| crystal | space group | system | functional | remark | result |
|---|---|---|---|---|---|
| Hf2Si2SO7 | Cm, monoclinic | [100], [010] shear strain component = +3.6% | PBE | - | energy difference ΔE with respect to the unstrained lattice 2.438 meV atom⁻¹; shear stress τ 1.720 GPa |
| Ni5Pd4Fe2Mn | P4mm, tetragonal | - | PET-OMat-S (machine-learned potential) | - | volume per atom 13 Å3/atom |
| V2Sb2Fe2O9 | P2_1/c, monoclinic | - | PBE+U | - | maximum local spin moment 4.290 Bohr magnetons |
| SiGe | R3m, rhombohedral | - | PBE | - | lowest zone-centre optic mode frequency (negative when imaginary) 56.40 cm^-1 |
| Sn3C6Si | R3m, rhombohedral | - | PET-OMAD-S (machine-learned potential) | - | lowest zone-centre optic mode frequency (negative when imaginary) 27.77 cm^-1 |
| Ti2N | P-3m1, trigonal | - | PBEsol | doubtful: the cell is unstable against strain in DFT | elastic stiffness constant C11 379.8 GPa; elastic stiffness constant C12 74.10 GPa; elastic stiffness constant C13 81.04 GPa; elastic stiffness constant C33 372.9 GPa; elastic stiffness constant C44 -57.02 GPa |
| SnZnO2 | P4mm, tetragonal | - | PBE | doubtful: it includes the strain energy of another functional's geometry | heat of formation -1.1 eV per atom |
| PAsO4 | Pnma, orthorhombic | ε_biax = -1% in the (100) plane | r2SCAN+D3(BJ) | - | energy difference ΔE with respect to the unstrained lattice 1.531 meV atom⁻¹; average in-plane stress (tensile positive) -1.671 GPa |
| AlNb3N4 | Pm-3m, cubic | - | PBEsol | doubtful: it includes the strain energy of another functional's geometry | heat of formation -1.1 eV per atom |
| NbInPb2O6 | Amm2, orthorhombic | ε_biax = +2% in the (100) plane | PBE | - | longest O bond length in the first coordination shell 2.722 Å; εzz (z normal to the (100) plane) -1.429 % |
| Ti2Hf2CN3 | Cm, monoclinic | ε_biax = +1.6% in the (001) plane | r2SCAN | - | longest N bond length in the first coordination shell 2.274 Å; εzz (z normal to the (001) plane) -0.876 % |
| KLaTi2O6 | P4/mmm | P4/mmm order with 67% unlike pairs | HSEsol | - | calculated band gap 3.3 eV |
| HfSiSe | P4/nmm, tetragonal | - | r2SCAN | - | bulk modulus B 111 GPa |
| InGaAsSb | P3m1 | +4.5% shear strain between [0001] and [1-100] | LDA | - | lowest zone-centre optic mode frequency (negative when imaginary) 38.86 cm^-1 |
| CrPSe4 | - | ultrathin sheet, biaxially strained in plane by +1.5% | HSE06 | - | electron affinity (EA) 4.9 eV |
| Ni2Pd3VSiGe2 | Pm, monoclinic | ε_biax = +1.2% in the (001) plane | PBEsol | - | lattice parameter a 6.219 Å; b lattice parameter 3.614 Å; lattice constant c 6.189 Å; crystal density 8.963 g cm⁻³; mean nearest-neighbor separation 2.401 Å; shortest Pd–neighbor distance in the first coordination shell 2.503 Å |